Calculated properties

ordered InSe0.5S0.5 (P3m1, no. 156); PBE+D3(BJ); C33: 37.38 GPa; C44: 11.56 GPa
SnPt2SSe5, atomically thin sheet, uniaxially strained in-plane by +1%, normal to a shortest lattice vector, remaining dimensions unchanged; DFT-PBE; nearest-neighbor distance averaged over all atoms: 2.517 Å; thickness between the outermost atoms: 3.011 Å; shortest bond length from S to its first coordination sphere: 2.416 Å; maximum first-shell S–neighbour separation r_max: 2.449 Å
TiTaCo6 (P4/mmm), +3% uniaxial strain along [100], other dimensions held; DFT-PBEsol; nearest-neighbor distance averaged over all atoms: 2.510 Å; shortest bond length from Ta to its first coordination sphere: 2.540 Å; maximum first-shell Ta–neighbour separation r_max: 2.576 Å
BaSnHf2O6 (Pmm2); DFT-PBEsol; calculated band gap: 3.16 eV